DFT results

transition-state theory on optB88-vdW//r²SCAN+rVV10 predicts that the reaction [C4H9O3P]H* + HfI4 → [C4H9O3P]HfI3* + HI at a full inhibitor layer of butylphosphonic acid (bound by BuPO3H2 + OH* → PC4H10O3* + H2O; 3.4 per nm²) on amorphous SiO2 with 4.1 OH per nm² (1.45 nm² cell, gas at 10 Pa) (remark: not checked against measurements; a chelated product may be lower; one patch of a glass that a learned potential made; the slab has a lower form; with estimated vibrations) has a log10(r_net / s⁻¹) per site at 150 °C, competing reactions neglected of 4.0, a log10(r_net / s⁻¹) per site at 250 °C, competing reactions neglected of 3.9 and a log10(r_net / s⁻¹) per site at 350 °C, competing reactions neglected of 3.9.